DFT results

CoGeIrSi(100) in P2_1, 4.6 Å thick film; revPBE; electron affinity: 4.60 eV
CdPbSeTe(11-20) in R3m, 6.5 Å thick film; HSE06@PBE; electron affinity: 3.15 eV